Computed values

crystal & space group & case & theory & result \\
\hline
Fe$_{2}$PdPtSi$_{2}$ & #99 & Zn replacing Fe, site fraction 1/8 & r²SCAN & density of states N(E) averaged over approximately E$_{F}$ ± 0.4 eV 0.485 states/eV per atom; near-E$_{F}$ spin polarization -46.42 %; total spin moment per cell 12.73 Bohr magnetons; largest local magnetic moment (spin contribution) 2.576 Bohr magnetons \\
Hf2AuN & P63/mmc & Ag substituting for Au, 1 in 8 & HSEsol & density of states N(E) averaged over approximately E$_{F}$ ± 0.4 eV 0.342 states/eV per atom \\